At the LDA level, a sheet of InSb2Te4 (bilayer, parallel stacking, Te over Te) shows a workfunction of 4.63 eV.
At the r²SCAN+D3(BJ) level, a sheet of nickel(II) telluride (NiTe) (bilayer, 0° twist, Te over deeper-lying Te) shows a lattice parameter along the a axis of 3.780 Å, a ⟨d_NN⟩ of 2.469 Å, a thickness excluding van der Waals radii of 10.27 Å and a centre-to-centre interlayer spacing of 6.706 Å.